Calculated properties

Calculations on V_Al–F_O in corundum (Al2O3) (charge 0, spin 1, about C1 symmetry, nucleus: Al with 6 O at 1.82 to 1.99 Å, 1.93 Å from the atom with the most spin) with DD-PBE0 on HSE06 geometries (remark: the isotropic part lacks core polarization) yield an isotropic ²⁷Al hyperfine coupling a of -12.4 MHz and an axial ²⁷Al hyperfine coupling b (A∥ = a + 2b) of 0.71 MHz. Calculations on the point defect As_N in w-AlN (charge +3, spin 1/2, about C1 symmetry, nucleus: Al with 4 N at 1.87 to 1.97 Å, 3.13 Å from the atom with the most spin) with PBEsol on HSE06 geometries (remark: the isotropic part lacks core polarization) yield an isotropic ²⁷Al hyperfine coupling a of 11.1 MHz and an axial ²⁷Al hyperfine coupling b (A∥ = a + 2b) of 1.32 MHz.